{"formula": "O interstitial at the SiO2/Si0.75Ge0.25(001) interface (Si0.75Ge0.25 strained to Si)", "case": "Si0.75Ge0.25 side of interface 1, 1.8 Å in, coordinated by 2 Si when charged 0 and by 2 Si when charged -2", "xc": "DFT-HSE06", "remark": "one site in one model; one charge is only metastable; its rebonding leaves an atom further out short of a bond; its depth differs with its charge; this method missed its lab check", "Et − Ev (-1/-2), Si0.75Ge0.25 [eV]": 1.07, "CTL (-1/-2) depth below the Si0.75Ge0.25 CBM [eV]": -0.16, "trap energy ET − EV for the -1/-2 transition, with respect to the a-SiO2 valence band [eV]": 4.86, "energy from the -1/-2 transition level up to the amorphous SiO2 CBM [eV]": 2.61}